DFT results

[CHGNet 0.3.0 (machine-learned potential)] ScLaBiAlO6 [R3]: elastic stiffness constant C44 = 55.95 GPa, Hill-averaged Poisson ratio = 0.317, aggregate compressional wave velocity V_P = 5.532 km s⁻¹, isotropic aggregate V_S = 2.864 km s⁻¹, Debye characteristic temperature from elastic data = 412.3 K
[PET-MAD-S 1.6+D3(BJ) (machine-learned potential)] Zn2NCl [P3m1]: elastic stiffness constant C44 = 18.66 GPa, Hill-averaged Poisson ratio = 0.267